DFT results

Task: estimate the PBE result for fluorite-type PtGa2 (under biaxial strain of -3% in the (110) plane, other dimensions fixed) (remark: doubtful).
Answer: energy relative to the unstrained cell 26.37 meV/atom

Task: estimate the PBEsol result for BeTe [#216] (+0.75% (001) biaxial strain).
Answer: energy relative to the unstrained cell 0.790 meV/atom and mean in-plane stress, positive in tension 0.784 GPa

Task: estimate the r2SCAN result for hexagonal Na3P [P63/mmc] (+2% biaxial strain in the (0001) plane).
Answer: energy relative to the unstrained cell 4.002 meV/atom and mean in-plane stress, positive in tension 1.357 GPa

Q: What does MEAM (force field) give for α-Al (uniaxially strained by +1% along [110])?
A: The energy relative to the unstrained cell is 0.397 meV/atom and the uniaxial stress, positive in tension is 0.755 GPa.

Task: estimate the GFN1-xTB (tight binding) result for Ti [Fm-3m] (+1.6% biaxial strain in the (111) plane).
Answer: energy relative to the unstrained cell 8.949 meV/atom and mean in-plane stress, positive in tension 3.748 GPa

Task: estimate the GFN1-xTB (tight binding) result for fcc Cu (uniaxially strained by +1% along [111]).
Answer: energy relative to the unstrained cell 0.093 meV/atom and uniaxial stress, positive in tension 0.392 GPa

Q: What does PET-OMat-S (machine-learned potential) give for zinc-blende GaAs [F-43m] (-4.5% biaxial strain in the (111) plane)?
A: The energy relative to the unstrained cell is 45.92 meV/atom and the mean in-plane stress, positive in tension is -7.416 GPa.

Task: estimate the PBEsol result for NaNO2 [Imm2] (+0.5% biaxial strain in the (010) plane).
Answer: energy relative to the unstrained cell -0.052 meV/atom and mean in-plane stress, positive in tension 0.250 GPa